Simulation summary

At the HSE12s level, a (100)-oriented surface of WTaAs3 (C2/m, monoclinic) (thickness t = 11.0 Å) shows a computed band gap of 0.00 eV.
At the HSE06 level, a (110)-oriented surface of ordered ZnSe0.5Te0.5 (I-42d, tetragonal) (thickness t = 18.6 Å) shows an ionization energy of 5.98 eV.
According to r²SCAN+D3(BJ), ZrNb2MoS8 (Pmm2, orthorhombic) has a density of 4.381 g/cm³, a mean distance to the nearest neighbour of 2.459 Å, a lattice constant a of 3.345 Å, a lattice constant b of 12.24 Å, a lattice constant c of 5.827 Å and a mean distance from Nb to its 6 nearest neighbours of 2.475 Å.
At the PET-OMAD-S (machine-learned potential) level, Cu substituting for Ag in AgAuS2 (P-1) (1 in 9) shows a substitution energy of -0.01 eV.
At the PBEsol level, Pd_{Zn} (q = 0) (site 2 of 3) in La2Pd3Zn4Al (P-4m2, tetragonal) (30-atom supercell, referenced to the pure elements) shows a formation energy of -0.19 eV.
According to PBEsol, Re_{Al} in copper aluminate spinel (substituted fraction x = 1/8) has a lattice constant a of 8.162 Å, a mean distance from the doped site to its 6 nearest neighbours of 1.968 Å and a change in volume per atom of 3.056 %.
According to HSE06, Bi_{Si} (4-fold site) in Sr2Pd4ZnSi3 (P-4m2, tetragonal) (substituted fraction x = 1/12) has a substitution energy of -0.07 eV.
According to MS-PBEl, In_{Sb} in Ca5Sb3 (P63/mcm, hexagonal) (substituted fraction x = 1/12) (remark: doubtful: it includes the strain energy of another functional's geometry) has a substitution energy of 1.67 eV.